| Crystal | Symmetry | Case | Theory | Computed band gap [eV] |
|---|---|---|---|---|
| monoclinic Ba3MoO6 | No. 12 | ε_biax = +1% in the (010) plane | LDA | 1.89 |